Computed values

Q: What does RPBE//r2SCAN+rVV10 give for the reaction Si-H* + InCl3 → Si-InCl2* + HCl (ligand exchange on a hydrogen-ended surface) on hydrogen-passivated Si(100)-2×1 surface with one H bonded to each dimer Si atom (calculated in a cell of 1.18 square nanometers) (remark: not checked against measurements)?
A: The adsorption energy before reaction (negative if bound) is 0.24 eV.

Task: estimate the HSE06-D3(BJ)//r2SCAN+rVV10 result for the ligand transfer F* + Ga(CH3)3 → CH3* + GaF(CH3)2, which hands CH3 to a top Al atom (originally bonded to 2 O and 2 F) on fluorinated α-Al2O3(0001), with 10.2 F per nm² (1.37 nm² cell) (remark: not checked against measurements; a ligand has nearly transferred in the adsorbed state; the starting site has a lower form).
Answer: adsorption energy before reaction (negative if bound) -1.02 eV

Q: What does r2SCAN+rVV10 give for the reaction O-TiF3* + H2O → O-TiF2(OH)* + HF (co-reactant's ligand exchange; following O-H* + TiF4 → O-TiF3* + HF; the grafted Ti is bonded to one O and one OH of the surface) on OH-terminated anatase TiO2(001) with 4.7 terminal OH groups per nm² (cell cross-section 1.28 nm² parallel to the surface) (remark: not checked against measurements)?
A: The adsorption energy before reaction (negative if bound) is -0.76 eV, the reaction energy (from the separated reactants to the separated products) is 0.46 eV, the reaction energy (from the separated reactants to the separated products, at the best site found) is 0.12 eV, the reaction energy (from the separated reactants to the adsorbed products, before desorption) is 0.01 eV and the desorption energy of the gaseous product is 0.45 eV.

Task: estimate the HSE06-D3(BJ)//r2SCAN+rVV10 result for the etch step (*O)SiF3 + CH3F(g) → *OCH3 + SiF4(g) (CH3F breaking the last Si-O back bond; once the site has reacted with 2 HF) on amorphous SiO2 with 4.1 F per nm² (at the Si that starts bonded to F at 1.56, F at 1.57, F at 1.57 and O at 1.60 Å, whose 1.60 Å bond breaks, 1.45 nm² cell) (remark: not checked against measurements; one patch of a glass that a learned potential made; one site of one small amorphous model; the surface is metastable, as it has a lower form).
Answer: adsorption energy before reaction (negative if bound) -0.34 eV, reaction energy (from the separated reactants to the separated products) -0.01 eV, reaction energy (from the separated reactants to the adsorbed products, before desorption) 0.00 eV and desorption energy of the gaseous product -0.01 eV

Task: estimate the r2SCAN+rVV10 result for the etch step (*Ge)2(*GeI)GeI + H2O(g) → (*Ge)2(*GeI)Ge(OH) + HI(g) (H2O replacing I) on iodine-passivated Ge(100)-2×1 surface with one iodine atom on each dimer atom (computational cell spanning 1.28 nm² in the surface plane) (remark: not checked against measurements).
Answer: adsorption energy before reaction (negative if bound) -0.32 eV, reaction energy (from the separated reactants to the separated products) 0.67 eV, reaction energy (from the separated reactants to the adsorbed products, before desorption) 0.32 eV and desorption energy of the gaseous product 0.35 eV

Q: What does rev-vdW-DF2//r2SCAN+rVV10 give for the etch step CH2F2(g) → CH2F (on 1 O) + F (on 2 Ga), with the surface's O-Ga formed (CH2F2 breaking its C-F bond) on β-Ga2O3(010) surface without terminating groups (computational cell spanning 1.37 nm² in the surface plane) (remark: not checked against measurements; the surface is metastable, as it has a lower form)?
A: The adsorption energy before reaction (negative if bound) is -0.62 eV and the reaction energy (from the separated reactants to the product) is -2.11 eV.

Task: estimate the ωB97M-V//r2SCAN+rVV10 result for the reaction O-Hf(OtBu)3* + H2O → O-Hf(OH)(OtBu)2* + tBuOH (co-reactant's ligand exchange; following O-H* + Hf(OtBu)4 → O-Hf(OtBu)3* + tBuOH; the grafted Hf is bonded to two O of the surface) on hydroxylated monoclinic HfO2(-111), with 2.3 terminal OH and 2.3 bridging OH per nm² (1.31 nm² cell) (remark: not checked against measurements).
Answer: adsorption energy before reaction (negative if bound) -1.35 eV, reaction energy (from the separated reactants to the separated products) -0.13 eV, reaction energy (from the separated reactants to the adsorbed products, before desorption) -1.47 eV and desorption energy of the gaseous product 1.34 eV

Q: What does HSE06-D3(BJ)//r2SCAN+rVV10 with a ωB97M-V cluster correction give for the reaction N-H* + SiH2Me2 → N-SiHMe2* + H2 (first ligand exchange) on β-Si3N4(0001) slab with 6.0 NH2 and 6.0 NH surface sites per nm² (calculated in a cell of 1.50 square nanometers) (remark: not checked against measurements)?
A: The adsorption energy before reaction (negative if bound) is -0.39 eV, the reaction energy (from the separated reactants to the separated products) is -0.78 eV, the reaction energy (from the separated reactants to the adsorbed products, before desorption) is -0.85 eV and the desorption energy of the gaseous product is 0.07 eV.